PBEsol gives HfTa (Pm-3m) (-1.5% biaxial strain in the (001) plane) a density of electronic states g(E) within roughly 0.2 eV on either side of the Fermi level of 1.800 states/eV per atom, a mean Fermi velocity ⟨vF⟩ of 4.375 10⁵ m/s and a mean in-plane normal stress in the tension-positive convention of -0.731 GPa.
PBEsol gives Rh4CuZnGa2 (P4/mmm) a density of electronic states g(E) within roughly 0.2 eV on either side of the Fermi level of 0.637 states/eV per atom.
r2SCAN+rVV10 predicts that CoPd5 (P-6m2) has a density of electronic states g(E) within roughly 0.2 eV on either side of the Fermi level of 1.106 states/eV per atom, an electron spin polarization in an energy window around EF of -64.42 % and a maximum spin magnetic moment on a single atom of 2.235 Bohr magnetons.
HISS+SOC gives Cu3Au-type ZrIr3 (at 2 GPa) a density of electronic states g(E) within roughly 0.2 eV on either side of the Fermi level of 0.430 states/eV per atom, a mean Fermi velocity ⟨vF⟩ of 6.168 10⁵ m/s, an isotropic shear modulus μ (Hill approximation) of 200.3 GPa, a Young's modulus E in the Hill approximation of 497.5 GPa, a second-order elastic constant C11 of 512.9 GPa and a second-order elastic constant C12 of 225.9 GPa.
rMS-RPBEl predicts that Ca2HfMoO6 (Fm-3m) (remark: doubtful: a missing or small moment may come from starting with too little spin, or none) has a density of electronic states g(E) within roughly 0.2 eV on either side of the Fermi level of 0.437 states/eV per atom.
r2SCAN predicts that IrCuZn6 (Pmm2) has a density of electronic states g(E) within roughly 0.2 eV on either side of the Fermi level of 0.281 states/eV per atom, an isotropic shear modulus μ (Hill approximation) of 52.42 GPa, a Young's modulus E in the Hill approximation of 139.1 GPa, a Voigt-Reuss-Hill Poisson ratio ν_VRH of 0.327, a longitudinal sound speed in the polycrystalline material of 4.513 km/s and a transverse wave speed cT in a polycrystalline solid of 2.289 km/s.
PBEsol predicts that Cu2ZnSnSe2Te2 (C2) (+2.25% uniaxial strain along [001], other dimensions held) has a density of electronic states g(E) within roughly 0.2 eV on either side of the Fermi level of 0.092 states/eV per atom, an E_strained − E_unstrained of 2.900 meV/atom and a tension-positive uniaxial stress of 1.695 GPa.
r2SCAN+rVV10 gives NiSe2 (C2/m) (+1.2% (001) biaxial strain) a density of electronic states g(E) within roughly 0.2 eV on either side of the Fermi level of 0.534 states/eV per atom.